Relaxed structures from a DFT study of Ir(acac)(CO)2 adsorbed on Ir(211) precovered with 7.7 O per nm²

They can include metastable forms and reference structures, such as a clean host or a free molecule. Learned potentials proposed many of the starting structures, and made any amorphous part.

A slab (C7H7Ir121O18), relaxed in rev-vdW-DF2 with the first 60 atoms held:
153
Lattice="13.643 0 0 -2.7286 13.3674 0 0 0 27.5" pbc="T T F"
Ir 6.822 0 6
Ir -0.273 1.337 6
Ir 6.276 2.674 6
Ir -0.819 4.01 6
Ir 5.73 5.347 6
Ir -1.364 6.684 6
Ir 5.184 8.02 6
Ir -1.91 9.357 6
Ir 4.639 10.694 6
Ir -2.456 12.031 6
Ir 2.183 0.446 6.788
Ir 8.732 1.782 6.788
Ir 1.637 3.119 6.788
Ir 8.186 4.456 6.788
Ir 1.091 5.792 6.788
Ir 7.64 7.129 6.788
Ir 0.546 8.466 6.788
Ir 7.094 9.803 6.788
Ir 0 11.139 6.788
Ir 6.549 12.476 6.788
Ir 11.187 0.891 7.575
Ir 4.093 2.228 7.575
Ir 10.642 3.565 7.575
Ir 3.547 4.901 7.575
Ir 10.096 6.238 7.575
Ir 3.002 7.575 7.575
Ir 9.55 8.912 7.575
Ir 2.456 10.248 7.575
Ir 9.004 11.585 7.575
Ir 1.91 12.922 7.575
Ir 0 0 8.363
Ir 6.549 1.337 8.363
Ir -0.546 2.674 8.363
Ir 6.003 4.01 8.363
Ir -1.091 5.347 8.363
Ir 5.457 6.684 8.363
Ir -1.637 8.02 8.363
Ir 4.912 9.357 8.363
Ir -2.183 10.694 8.363
Ir 4.366 12.031 8.363
Ir 9.004 0.446 9.151
Ir 1.91 1.782 9.151
Ir 8.459 3.119 9.151
Ir 1.364 4.456 9.151
Ir 7.913 5.792 9.151
Ir 0.819 7.129 9.151
Ir 7.367 8.466 9.151
Ir 0.273 9.803 9.151
Ir 6.822 11.139 9.151
Ir -0.273 12.476 9.151
Ir 4.366 0.891 9.938
Ir 10.914 2.228 9.938
Ir 3.82 3.565 9.938
Ir 10.369 4.901 9.938
Ir 3.274 6.238 9.938
Ir 9.823 7.575 9.938
Ir 2.729 8.912 9.938
Ir 9.277 10.248 9.938
Ir 2.183 11.585 9.938
Ir 8.732 12.922 9.938
Ir 13.353 1.343 10.678
Ir 6.267 2.667 10.671
Ir 12.792 3.996 10.737
Ir 5.7 5.359 10.714
Ir 12.256 6.682 10.739
Ir 5.174 8.022 10.721
Ir 11.713 9.347 10.708
Ir 4.622 10.69 10.721
Ir 11.166 12.039 10.728
Ir 4.079 13.354 10.703
Ir 6.539 12.471 11.448
Ir 2.166 0.438 11.476
Ir 8.694 1.778 11.504
Ir 1.626 3.13 11.477
Ir 8.158 4.454 11.469
Ir 1.06 5.793 11.472
Ir 7.632 7.122 11.466
Ir 0.532 8.448 11.46
Ir 7.093 9.804 11.48
Ir -0.013 11.125 11.476
Ir 11.186 0.881 12.315
Ir 4.086 2.22 12.277
Ir 10.648 3.552 12.307
Ir 3.552 4.904 12.275
Ir 10.086 6.24 12.252
Ir 3.009 7.573 12.287
Ir 9.539 8.899 12.303
Ir 2.442 10.252 12.301
Ir 8.99 11.584 12.326
Ir 1.901 12.916 12.301
Ir 5.974 3.965 13.034
Ir 6.517 1.359 13.056
Ir 13.082 2.703 13.124
Ir -1.042 5.324 13.091
Ir 4.836 9.35 13.111
Ir -2.163 10.737 13.066
Ir 4.311 12.049 13.14
Ir 5.384 6.638 13.16
Ir 11.949 8.046 13.154
Ir -2.718 13.351 13.185
Ir 8.972 0.469 13.806
Ir 1.999 1.83 13.811
Ir 8.405 3.092 13.802
Ir 1.405 4.46 13.82
Ir 7.841 5.733 13.848
Ir 0.274 9.778 13.779
Ir -0.275 12.439 13.837
Ir 0.788 7.142 13.884
Ir 7.42 8.421 13.889
Ir 6.866 11.182 13.924
O 0.167 1.525 14.603
Ir 10.802 2.207 14.563
Ir 9.786 7.557 14.616
Ir 8.713 12.926 14.627
Ir 4.363 0.89 14.661
Ir 3.883 3.52 14.659
Ir 3.273 6.229 14.663
Ir 2.722 8.951 14.679
Ir 9.27 10.2 14.706
Ir 2.118 11.55 14.671
Ir 10.26 4.82 14.799
O 5.98 9.574 14.77
O 6.47 6.881 14.856
O -0.619 8.284 14.888
O 5.407 12.325 14.869
O 12.116 5.184 14.97
O 1.283 5.772 15.348
O 8.346 4.403 15.351
Ir -2.365 11.854 15.414
O 4.079 4.949 15.904
O 3.472 7.703 15.925
O 4.42 2.262 16.031
O 2.252 12.989 15.967
O 10.087 6.432 16.052
O 2.639 10.31 16.056
O 10.185 1.929 16.535
C 8.893 9.943 16.501
C -1.606 10.703 16.648
O 0.301 0.036 16.842
C 11.574 0.016 16.765
H 12.771 2.796 16.78
C 12.877 0.683 17.02
C 10.355 0.77 17.038
H 8.861 12.401 17.26
H 6.017 12.792 17.271
O -1.134 9.988 17.423
C 13.007 2.063 17.572
O 8.631 9.815 17.622
C 9.259 0.201 17.87
H 0.396 2.229 17.9
H 8.523 0.974 18.118
H 12.298 2.243 18.394
H 6.917 13.077 18.774

A slab (C7H7Ir121O18), relaxed in rev-vdW-DF2 with the first 60 atoms held:
153
Lattice="13.643 0 0 -2.7286 13.3674 0 0 0 27.5" pbc="T T F"
Ir 6.822 0 6
Ir -0.273 1.337 6
Ir 6.276 2.674 6
Ir -0.819 4.01 6
Ir 5.73 5.347 6
Ir -1.364 6.684 6
Ir 5.184 8.02 6
Ir -1.91 9.357 6
Ir 4.639 10.694 6
Ir -2.456 12.031 6
Ir 2.183 0.446 6.788
Ir 8.732 1.782 6.788
Ir 1.637 3.119 6.788
Ir 8.186 4.456 6.788
Ir 1.091 5.792 6.788
Ir 7.64 7.129 6.788
Ir 0.546 8.466 6.788
Ir 7.094 9.803 6.788
Ir 0 11.139 6.788
Ir 6.549 12.476 6.788
Ir 11.187 0.891 7.575
Ir 4.093 2.228 7.575
Ir 10.642 3.565 7.575
Ir 3.547 4.901 7.575
Ir 10.096 6.238 7.575
Ir 3.002 7.575 7.575
Ir 9.55 8.912 7.575
Ir 2.456 10.248 7.575
Ir 9.004 11.585 7.575
Ir 1.91 12.922 7.575
Ir 0 0 8.363
Ir 6.549 1.337 8.363
Ir -0.546 2.674 8.363
Ir 6.003 4.01 8.363
Ir -1.091 5.347 8.363
Ir 5.457 6.684 8.363
Ir -1.637 8.02 8.363
Ir 4.912 9.357 8.363
Ir -2.183 10.694 8.363
Ir 4.366 12.031 8.363
Ir 9.004 0.446 9.151
Ir 1.91 1.782 9.151
Ir 8.459 3.119 9.151
Ir 1.364 4.456 9.151
Ir 7.913 5.792 9.151
Ir 0.819 7.129 9.151
Ir 7.367 8.466 9.151
Ir 0.273 9.803 9.151
Ir 6.822 11.139 9.151
Ir -0.273 12.476 9.151
Ir 4.366 0.891 9.938
Ir 10.914 2.228 9.938
Ir 3.82 3.565 9.938
Ir 10.369 4.901 9.938
Ir 3.274 6.238 9.938
Ir 9.823 7.575 9.938
Ir 2.729 8.912 9.938
Ir 9.277 10.248 9.938
Ir 2.183 11.585 9.938
Ir 8.732 12.922 9.938
Ir 13.353 1.352 10.705
Ir 6.254 2.659 10.703
Ir 12.801 4.009 10.731
Ir 5.699 5.352 10.705
Ir 12.27 6.669 10.719
Ir 5.167 8.022 10.706
Ir 11.722 9.356 10.694
Ir 4.619 10.695 10.714
Ir 11.17 12.026 10.705
Ir 4.073 13.365 10.71
Ir 6.546 12.477 11.443
Ir 2.156 0.429 11.485
Ir 8.709 1.78 11.501
Ir 1.632 3.127 11.452
Ir 8.153 4.46 11.483
Ir 1.092 5.801 11.458
Ir 7.614 7.12 11.502
Ir 0.537 8.462 11.472
Ir 7.09 9.786 11.521
Ir -0.017 11.123 11.491
Ir 10.11 6.249 12.249
Ir 9.58 8.906 12.236
Ir 11.182 0.883 12.31
Ir 4.078 2.214 12.289
Ir 10.655 3.573 12.295
Ir 3.508 4.902 12.31
Ir 2.997 7.582 12.295
Ir 2.463 10.253 12.283
Ir 9.018 11.573 12.338
Ir 1.914 12.915 12.297
Ir 5.938 3.988 13.039
Ir 6.464 1.338 13.115
Ir 5.403 6.674 13.109
Ir 11.977 8.045 13.064
Ir 4.886 9.347 13.078
Ir -2.147 10.688 13.117
Ir -2.711 13.363 13.083
Ir 13.079 2.635 13.16
Ir 12.489 5.361 13.17
Ir 4.33 12.003 13.156
Ir 1.925 1.774 13.78
Ir 0.253 9.789 13.822
Ir 6.818 11.156 13.815
Ir -0.262 12.456 13.802
Ir 9.025 0.425 13.872
Ir 8.425 3.175 13.856
Ir 1.344 4.48 13.882
Ir 7.815 5.728 13.871
Ir 0.805 7.128 13.868
Ir 7.363 8.551 13.921
Ir 10.856 2.253 14.542
Ir 10.308 4.867 14.589
Ir 9.867 7.621 14.619
Ir 8.783 12.979 14.611
Ir 4.313 0.875 14.668
Ir 3.882 3.601 14.667
Ir 3.304 6.196 14.675
Ir 2.818 8.948 14.659
Ir 9.253 10.234 14.678
Ir 2.164 11.606 14.664
O 7.597 1.565 14.8
O 6.482 6.966 14.808
O 0.592 2.82 14.884
O -0.067 5.58 14.89
O 5.454 12.196 14.889
O 0.691 8.563 15.327
O 8.385 4.51 15.416
Ir -2.416 11.995 15.432
O 8.462 8.643 15.676
O 10.667 6.301 15.797
O 3.513 7.635 15.922
O 2.952 10.407 15.936
O 4.434 2.293 15.976
O 2.125 12.992 16.03
O 3.813 4.936 16.062
O 10.116 2.033 16.485
C 10.076 10.697 16.479
C -0.943 11.374 16.451
C 11.475 0.119 16.746
O 0.209 0.266 16.779
C 12.756 0.831 17.024
C 10.253 0.88 17
H 12.581 2.954 16.951
O -0.176 11.034 17.238
H 8.755 12.521 17.273
H 5.968 12.845 17.258
O 9.945 10.318 17.588
C 12.834 2.169 17.684
C 9.139 0.326 17.815
H 8.359 1.08 17.968
H 0.216 2.343 18.03
H 12.116 2.252 18.512
H 6.775 13.291 18.772

A slab (C7H7Ir121O18), relaxed in rev-vdW-DF2 with the first 60 atoms held:
153
Lattice="13.643 0 0 -2.7286 13.3674 0 0 0 27.5" pbc="T T F"
Ir 6.822 0 6
Ir -0.273 1.337 6
Ir 6.276 2.674 6
Ir -0.819 4.01 6
Ir 5.73 5.347 6
Ir -1.364 6.684 6
Ir 5.184 8.02 6
Ir -1.91 9.357 6
Ir 4.639 10.694 6
Ir -2.456 12.031 6
Ir 2.183 0.446 6.788
Ir 8.732 1.782 6.788
Ir 1.637 3.119 6.788
Ir 8.186 4.456 6.788
Ir 1.091 5.792 6.788
Ir 7.64 7.129 6.788
Ir 0.546 8.466 6.788
Ir 7.094 9.803 6.788
Ir 0 11.139 6.788
Ir 6.549 12.476 6.788
Ir 11.187 0.891 7.575
Ir 4.093 2.228 7.575
Ir 10.642 3.565 7.575
Ir 3.547 4.901 7.575
Ir 10.096 6.238 7.575
Ir 3.002 7.575 7.575
Ir 9.55 8.912 7.575
Ir 2.456 10.248 7.575
Ir 9.004 11.585 7.575
Ir 1.91 12.922 7.575
Ir 0 0 8.363
Ir 6.549 1.337 8.363
Ir -0.546 2.674 8.363
Ir 6.003 4.01 8.363
Ir -1.091 5.347 8.363
Ir 5.457 6.684 8.363
Ir -1.637 8.02 8.363
Ir 4.912 9.357 8.363
Ir -2.183 10.694 8.363
Ir 4.366 12.031 8.363
Ir 9.004 0.446 9.151
Ir 1.91 1.782 9.151
Ir 8.459 3.119 9.151
Ir 1.364 4.456 9.151
Ir 7.913 5.792 9.151
Ir 0.819 7.129 9.151
Ir 7.367 8.466 9.151
Ir 0.273 9.803 9.151
Ir 6.822 11.139 9.151
Ir -0.273 12.476 9.151
Ir 4.366 0.891 9.938
Ir 10.914 2.228 9.938
Ir 3.82 3.565 9.938
Ir 10.369 4.901 9.938
Ir 3.274 6.238 9.938
Ir 9.823 7.575 9.938
Ir 2.729 8.912 9.938
Ir 9.277 10.248 9.938
Ir 2.183 11.585 9.938
Ir 8.732 12.922 9.938
Ir 13.35 1.353 10.695
Ir 6.254 2.656 10.702
Ir 12.803 4.008 10.728
Ir 5.703 5.356 10.708
Ir 12.274 6.678 10.718
Ir 5.159 8.022 10.721
Ir 11.718 9.343 10.7
Ir 4.626 10.691 10.718
Ir 11.171 12.022 10.701
Ir 4.079 13.36 10.711
Ir 1.633 3.121 11.449
Ir 0.534 8.461 11.449
Ir 2.156 0.434 11.48
Ir 8.708 1.784 11.492
Ir 8.161 4.459 11.488
Ir 1.099 5.796 11.452
Ir 7.622 7.116 11.484
Ir 7.093 9.797 11.48
Ir -0.011 11.134 11.47
Ir 6.546 12.477 11.46
Ir 10.115 6.246 12.234
Ir 11.183 0.883 12.31
Ir 4.077 2.212 12.291
Ir 10.652 3.568 12.29
Ir 3.511 4.892 12.308
Ir 2.981 7.572 12.316
Ir 9.546 8.902 12.297
Ir 2.455 10.255 12.301
Ir 8.987 11.579 12.326
Ir 1.908 12.916 12.301
Ir 5.943 3.989 13.037
Ir 6.469 1.348 13.118
Ir 5.4 6.645 13.13
Ir 11.968 8.056 13.13
Ir 4.836 9.343 13.114
Ir -2.159 10.726 13.072
Ir 4.307 12.014 13.139
Ir -2.712 13.354 13.084
Ir 13.079 2.64 13.154
Ir 12.478 5.328 13.165
Ir 1.923 1.761 13.779
Ir 8.43 3.161 13.849
Ir 0.283 9.82 13.77
Ir -0.297 12.467 13.807
Ir 9.035 0.444 13.882
Ir 1.362 4.457 13.886
Ir 7.826 5.743 13.888
Ir 0.811 7.113 13.885
Ir 7.447 8.429 13.893
Ir 6.902 11.182 13.92
Ir 10.873 2.253 14.548
Ir 10.317 4.855 14.603
Ir 9.834 7.591 14.613
Ir 8.787 12.974 14.624
Ir 4.309 0.878 14.672
Ir 3.9 3.583 14.669
Ir 3.274 6.235 14.689
Ir 2.72 8.888 14.682
Ir 9.301 10.219 14.711
Ir 2.111 11.583 14.674
O 7.599 1.567 14.812
O 6.01 9.582 14.762
O 5.427 12.25 14.846
O 0.594 2.803 14.879
O -0.055 5.551 14.866
O 6.476 6.907 14.86
O -0.553 8.331 14.853
O 8.387 4.497 15.401
Ir -2.378 11.975 15.367
O 10.565 6.348 15.833
O 4.415 2.285 15.999
O 3.893 4.971 16.016
O 3.26 7.622 16.041
O 2.742 10.31 15.989
O 2.173 12.979 16.01
O 10.209 1.995 16.513
C 8.985 9.959 16.517
C -1.575 10.86 16.623
O 0.338 0.231 16.716
C 11.613 0.1 16.752
C 10.382 0.841 17.022
C 12.899 0.812 16.987
H 12.598 2.927 16.968
H 8.927 12.497 17.271
H 6.102 12.797 17.281
O -1.087 10.168 17.409
C 12.989 2.15 17.645
O 8.761 9.834 17.647
C 9.287 0.263 17.849
H 0.394 2.376 17.872
H 8.509 1.011 18.038
H 12.375 2.177 18.558
H 6.943 13.205 18.788

A slab (C7H7Ir121O18), relaxed in rev-vdW-DF2 with the first 60 atoms held:
153
Lattice="13.643 0 0 -2.7286 13.3674 0 0 0 27.5" pbc="T T F"
Ir 6.822 0 6
Ir -0.273 1.337 6
Ir 6.276 2.674 6
Ir -0.819 4.01 6
Ir 5.73 5.347 6
Ir -1.364 6.684 6
Ir 5.184 8.02 6
Ir -1.91 9.357 6
Ir 4.639 10.694 6
Ir -2.456 12.031 6
Ir 2.183 0.446 6.788
Ir 8.732 1.782 6.788
Ir 1.637 3.119 6.788
Ir 8.186 4.456 6.788
Ir 1.091 5.792 6.788
Ir 7.64 7.129 6.788
Ir 0.546 8.466 6.788
Ir 7.094 9.803 6.788
Ir 0 11.139 6.788
Ir 6.549 12.476 6.788
Ir 11.187 0.891 7.575
Ir 4.093 2.228 7.575
Ir 10.642 3.565 7.575
Ir 3.547 4.901 7.575
Ir 10.096 6.238 7.575
Ir 3.002 7.575 7.575
Ir 9.55 8.912 7.575
Ir 2.456 10.248 7.575
Ir 9.004 11.585 7.575
Ir 1.91 12.922 7.575
Ir 0 0 8.363
Ir 6.549 1.337 8.363
Ir -0.546 2.674 8.363
Ir 6.003 4.01 8.363
Ir -1.091 5.347 8.363
Ir 5.457 6.684 8.363
Ir -1.637 8.02 8.363
Ir 4.912 9.357 8.363
Ir -2.183 10.694 8.363
Ir 4.366 12.031 8.363
Ir 9.004 0.446 9.151
Ir 1.91 1.782 9.151
Ir 8.459 3.119 9.151
Ir 1.364 4.456 9.151
Ir 7.913 5.792 9.151
Ir 0.819 7.129 9.151
Ir 7.367 8.466 9.151
Ir 0.273 9.803 9.151
Ir 6.822 11.139 9.151
Ir -0.273 12.476 9.151
Ir 4.366 0.891 9.938
Ir 10.914 2.228 9.938
Ir 3.82 3.565 9.938
Ir 10.369 4.901 9.938
Ir 3.274 6.238 9.938
Ir 9.823 7.575 9.938
Ir 2.729 8.912 9.938
Ir 9.277 10.248 9.938
Ir 2.183 11.585 9.938
Ir 8.732 12.922 9.938
Ir 6.803 0.006 10.694
Ir 13.352 1.342 10.683
Ir 6.243 2.658 10.7
Ir 12.793 4.008 10.725
Ir 5.7 5.358 10.711
Ir 12.253 6.681 10.746
Ir 5.176 8.018 10.726
Ir 11.719 9.349 10.714
Ir 4.621 10.688 10.697
Ir 11.165 12.029 10.708
Ir 2.151 0.439 11.468
Ir 8.705 1.794 11.471
Ir 1.623 3.126 11.481
Ir 8.165 4.458 11.481
Ir 1.064 5.793 11.478
Ir 7.621 7.133 11.507
Ir 0.54 8.448 11.453
Ir 7.089 9.789 11.48
Ir -0.012 11.127 11.488
Ir 6.529 12.473 11.487
Ir 11.206 0.887 12.299
Ir 4.091 2.218 12.293
Ir 10.642 3.569 12.302
Ir 3.547 4.904 12.275
Ir 10.087 6.256 12.271
Ir 3.006 7.577 12.291
Ir 9.578 8.912 12.262
Ir 2.443 10.253 12.294
Ir 9.008 11.591 12.323
Ir 1.909 12.928 12.292
Ir 5.953 3.986 13.04
Ir 4.342 12.042 13.047
Ir 0.027 0.032 13.11
Ir 6.5 1.333 13.139
Ir -0.524 2.65 13.092
Ir -1.038 5.318 13.097
Ir 5.373 6.658 13.138
Ir 4.851 9.373 13.106
Ir -2.171 10.738 13.09
Ir 11.966 8.036 13.175
Ir 9.011 0.414 13.808
Ir 1.901 1.808 13.775
Ir 8.421 3.133 13.839
Ir 1.371 4.392 13.836
Ir 0.289 9.781 13.778
Ir -0.258 12.48 13.805
Ir 7.839 5.718 13.853
Ir 0.806 7.153 13.873
Ir 6.821 11.256 13.873
Ir 7.409 8.524 13.977
Ir 10.9 2.24 14.536
Ir 9.776 7.583 14.623
Ir 2.204 11.582 14.649
Ir 8.742 12.972 14.614
Ir 4.314 0.885 14.666
Ir 3.868 3.526 14.666
Ir 3.27 6.205 14.66
Ir 2.741 8.969 14.669
Ir 9.292 10.244 14.692
Ir 10.307 4.855 14.765
O 6.455 6.882 14.808
O 5.911 9.748 14.801
O 7.66 1.481 14.856
O -0.603 8.3 14.903
O 12.185 5.14 14.979
O 1.285 5.745 15.321
O 8.415 4.471 15.387
Ir -2.407 12.012 15.424
O 8.438 8.718 15.73
O 4.071 4.958 15.922
O 3.451 7.698 15.908
O 4.355 2.251 16.033
O 10.239 6.393 16.027
O 2.775 10.35 16.023
O 2.203 12.979 15.985
C -0.926 11.38 16.416
O 10.127 2.02 16.46
C 10.11 10.711 16.494
H 12.854 3.025 16.623
C 11.539 0.157 16.75
O 0.261 0.336 16.716
C 12.806 0.914 16.936
C 10.296 0.874 16.986
O -0.15 11.014 17.184
H 8.868 12.571 17.293
C 12.898 2.31 17.466
H 6.262 12.639 17.482
O 9.988 10.332 17.603
H 8.296 0.909 17.745
C 9.204 0.3 17.819
H 0.23 2.437 17.951
H 12.078 2.56 18.15
H 9.53 0.224 18.87

A slab (C7H7Ir121O18, net moment 0.3 μB), relaxed in rev-vdW-DF2 with the first 60 atoms held:
153
Lattice="13.643 0 0 -2.7286 13.3674 0 0 0 27.5" pbc="T T F"
Ir 6.822 0 6
Ir -0.273 1.337 6
Ir 6.276 2.674 6
Ir -0.819 4.01 6
Ir 5.73 5.347 6
Ir -1.364 6.684 6
Ir 5.184 8.02 6
Ir -1.91 9.357 6
Ir 4.639 10.694 6
Ir -2.456 12.031 6
Ir 2.183 0.446 6.788
Ir 8.732 1.782 6.788
Ir 1.637 3.119 6.788
Ir 8.186 4.456 6.788
Ir 1.091 5.792 6.788
Ir 7.64 7.129 6.788
Ir 0.546 8.466 6.788
Ir 7.094 9.803 6.788
Ir 0 11.139 6.788
Ir 6.549 12.476 6.788
Ir 11.187 0.891 7.575
Ir 4.093 2.228 7.575
Ir 10.642 3.565 7.575
Ir 3.547 4.901 7.575
Ir 10.096 6.238 7.575
Ir 3.002 7.575 7.575
Ir 9.55 8.912 7.575
Ir 2.456 10.248 7.575
Ir 9.004 11.585 7.575
Ir 1.91 12.922 7.575
Ir 0 0 8.363
Ir 6.549 1.337 8.363
Ir -0.546 2.674 8.363
Ir 6.003 4.01 8.363
Ir -1.091 5.347 8.363
Ir 5.457 6.684 8.363
Ir -1.637 8.02 8.363
Ir 4.912 9.357 8.363
Ir -2.183 10.694 8.363
Ir 4.366 12.031 8.363
Ir 9.004 0.446 9.151
Ir 1.91 1.782 9.151
Ir 8.459 3.119 9.151
Ir 1.364 4.456 9.151
Ir 7.913 5.792 9.151
Ir 0.819 7.129 9.151
Ir 7.367 8.466 9.151
Ir 0.273 9.803 9.151
Ir 6.822 11.139 9.151
Ir -0.273 12.476 9.151
Ir 4.366 0.891 9.938
Ir 10.914 2.228 9.938
Ir 3.82 3.565 9.938
Ir 10.369 4.901 9.938
Ir 3.274 6.238 9.938
Ir 9.823 7.575 9.938
Ir 2.729 8.912 9.938
Ir 9.277 10.248 9.938
Ir 2.183 11.585 9.938
Ir 8.732 12.922 9.938
Ir 13.344 1.324 10.708
Ir 6.255 2.671 10.696
Ir 12.793 4.011 10.709
Ir 5.702 5.351 10.714
Ir 12.255 6.673 10.717
Ir 5.16 8.008 10.709
Ir 11.713 9.354 10.699
Ir 4.606 10.695 10.712
Ir 11.16 12.033 10.715
Ir 4.069 13.356 10.717
Ir 2.171 0.444 11.444
Ir 1.076 5.787 11.437
Ir 7.628 7.127 11.448
Ir 6.537 12.472 11.439
Ir 8.708 1.771 11.49
Ir 1.609 3.116 11.495
Ir 8.153 4.457 11.482
Ir 0.523 8.461 11.501
Ir 7.07 9.801 11.498
Ir -0.032 11.135 11.493
Ir 11.177 0.889 12.3
Ir 4.087 2.23 12.289
Ir 10.652 3.569 12.3
Ir 3.549 4.904 12.302
Ir 10.095 6.231 12.299
Ir 2.996 7.579 12.3
Ir 9.546 8.915 12.292
Ir 2.474 10.254 12.314
Ir 9.01 11.586 12.308
Ir 1.911 12.908 12.297
Ir 6.536 1.363 13.083
Ir 13.08 2.669 13.067
Ir 6.007 3.984 13.088
Ir 11.994 8.044 13.086
Ir 4.906 9.356 13.064
Ir -2.177 10.667 13.088
Ir 12.521 5.34 13.162
Ir 5.43 6.673 13.168
Ir 4.351 12.031 13.157
Ir 10.882 13.358 13.166
Ir 8.979 0.461 13.81
Ir 1.898 1.816 13.812
Ir 8.451 3.117 13.771
Ir 1.361 4.417 13.815
Ir 7.902 5.76 13.81
Ir 0.789 7.131 13.805
Ir 7.358 8.503 13.821
Ir 0.284 9.803 13.807
Ir 6.825 11.103 13.823
Ir -0.296 12.454 13.805
Ir 2.726 8.838 14.639
Ir 2.108 11.644 14.645
Ir 4.447 0.931 14.66
Ir 10.906 2.192 14.659
Ir 3.829 3.558 14.669
Ir 10.3 4.92 14.666
Ir 3.274 6.218 14.67
Ir 9.903 7.583 14.662
Ir 9.289 10.232 14.663
Ir 8.719 12.943 14.671
O 1.13 0.257 14.871
O 0.03 5.55 14.876
O 6.603 6.931 14.872
O 5.495 12.247 14.883
O 10.97 3.635 15.941
O 2.955 10.355 15.884
O 11.424 0.947 16.041
O 4.443 2.312 16.007
O 3.813 4.941 16.014
O 10.343 6.29 16.035
O 3.282 7.631 16.016
O 9.954 8.999 15.994
O 9.318 11.64 15.982
O 2.2 12.987 16.014
H -1.496 9.442 16.796
H -1.164 7.081 16.889
H -2.104 11.748 16.882
C -0.494 9.644 17.177
H 0.475 6.427 17.265
H -0.848 12.986 17.264
C -0.292 7.16 17.549
C -1.272 12.013 17.545
C 0.286 8.538 17.569
C -0.204 10.967 17.567
O 1.482 8.613 18.043
O 0.928 11.364 18.04
Ir 2.637 10.277 18.177
C 4.168 9.238 18.44
C 3.648 11.83 18.431
H -0.621 6.908 18.572
O 5.104 8.595 18.614
H -1.676 12.115 18.567
O 4.261 12.786 18.596

A slab (C7H7Ir121O18), relaxed in rev-vdW-DF2 with the first 60 atoms held:
153
Lattice="13.643 0 0 -2.7286 13.3674 0 0 0 27.5" pbc="T T F"
Ir 6.822 0 6
Ir -0.273 1.337 6
Ir 6.276 2.674 6
Ir -0.819 4.01 6
Ir 5.73 5.347 6
Ir -1.364 6.684 6
Ir 5.184 8.02 6
Ir -1.91 9.357 6
Ir 4.639 10.694 6
Ir -2.456 12.031 6
Ir 2.183 0.446 6.788
Ir 8.732 1.782 6.788
Ir 1.637 3.119 6.788
Ir 8.186 4.456 6.788
Ir 1.091 5.792 6.788
Ir 7.64 7.129 6.788
Ir 0.546 8.466 6.788
Ir 7.094 9.803 6.788
Ir 0 11.139 6.788
Ir 6.549 12.476 6.788
Ir 11.187 0.891 7.575
Ir 4.093 2.228 7.575
Ir 10.642 3.565 7.575
Ir 3.547 4.901 7.575
Ir 10.096 6.238 7.575
Ir 3.002 7.575 7.575
Ir 9.55 8.912 7.575
Ir 2.456 10.248 7.575
Ir 9.004 11.585 7.575
Ir 1.91 12.922 7.575
Ir 0 0 8.363
Ir 6.549 1.337 8.363
Ir -0.546 2.674 8.363
Ir 6.003 4.01 8.363
Ir -1.091 5.347 8.363
Ir 5.457 6.684 8.363
Ir -1.637 8.02 8.363
Ir 4.912 9.357 8.363
Ir -2.183 10.694 8.363
Ir 4.366 12.031 8.363
Ir 9.004 0.446 9.151
Ir 1.91 1.782 9.151
Ir 8.459 3.119 9.151
Ir 1.364 4.456 9.151
Ir 7.913 5.792 9.151
Ir 0.819 7.129 9.151
Ir 7.367 8.466 9.151
Ir 0.273 9.803 9.151
Ir 6.822 11.139 9.151
Ir -0.273 12.476 9.151
Ir 4.366 0.891 9.938
Ir 10.914 2.228 9.938
Ir 3.82 3.565 9.938
Ir 10.369 4.901 9.938
Ir 3.274 6.238 9.938
Ir 9.823 7.575 9.938
Ir 2.729 8.912 9.938
Ir 9.277 10.248 9.938
Ir 2.183 11.585 9.938
Ir 8.732 12.922 9.938
Ir 13.357 1.323 10.726
Ir 6.249 2.68 10.725
Ir 12.813 4 10.693
Ir 5.711 5.345 10.703
Ir 12.253 6.694 10.712
Ir 5.168 8.01 10.698
Ir 11.711 9.363 10.723
Ir 4.617 10.698 10.703
Ir 11.169 12.028 10.694
Ir 4.084 13.362 10.706
Ir 6.537 12.476 11.425
Ir 2.159 0.454 11.498
Ir 8.726 1.775 11.465
Ir 8.177 4.47 11.499
Ir 1.06 5.776 11.494
Ir 7.615 7.129 11.487
Ir 0.532 8.454 11.463
Ir 7.062 9.787 11.496
Ir -0.038 11.157 11.524
Ir 1.617 3.115 11.554
Ir 11.178 0.892 12.297
Ir 4.091 2.256 12.307
Ir 10.631 3.577 12.284
Ir 3.571 4.895 12.297
Ir 10.081 6.237 12.306
Ir 2.997 7.572 12.261
Ir 9.543 8.902 12.297
Ir 2.453 10.251 12.289
Ir 8.967 11.57 12.293
Ir 1.932 12.929 12.299
Ir 13.561 0.046 13.13
Ir 6.55 1.365 13.087
Ir 13.077 2.665 13.076
Ir 6.041 4.028 13.139
Ir 12.519 5.305 13.051
Ir 5.435 6.665 13.064
Ir 11.981 8.018 13.149
Ir 4.895 9.335 13.056
Ir 11.398 10.627 13.102
Ir 4.351 12.038 13.144
Ir 8.998 0.445 13.782
Ir 8.477 3.098 13.789
Ir 7.34 8.465 13.8
Ir 0.303 9.786 13.787
Ir 6.788 11.138 13.779
Ir 1.87 1.701 13.879
Ir 1.29 4.543 13.871
Ir 7.875 5.824 13.921
Ir 0.723 7.11 13.881
Ir -0.111 12.459 13.928
O -2.022 12.086 14.484
Ir 4.436 0.986 14.648
Ir 3.277 6.269 14.552
Ir 9.818 7.587 14.648
Ir 10.909 2.233 14.671
Ir 10.406 4.879 14.65
Ir 2.916 8.931 14.683
Ir 9.188 10.25 14.671
Ir 2.196 11.449 14.658
Ir 8.697 12.916 14.674
Ir 4.016 3.651 14.839
O -0.58 8.348 14.903
O 5.455 12.257 14.879
O 1.988 3.202 15.201
O 2.542 0.506 15.401
Ir 6.468 2.551 15.415
O 1.285 5.89 15.39
H 5.999 5.591 15.633
O 6.681 8.374 15.77
O 2.404 12.963 15.829
C 6.992 5.992 15.938
O 10.506 6.318 15.941
O 3.596 7.591 15.927
O 11.393 0.944 16.018
O 10.918 3.618 16.026
O 9.707 8.95 16.019
O 9.072 11.602 16.046
O 2.797 10.279 16.066
C 6.672 7.343 16.478
C 7.101 1.255 16.602
C 4.234 4.167 16.601
O 7.368 3.818 16.854
C 7.604 5.056 16.886
O 7.538 0.519 17.372
O 4.343 4.483 17.71
H 8.889 6.523 17.845
C 6.186 7.532 17.881
H 5.392 8.29 17.875
H 9.414 4.817 17.97
C 8.546 5.491 17.968
H 5.815 6.6 18.322
H 7.015 7.918 18.497
H 8.04 5.374 18.94
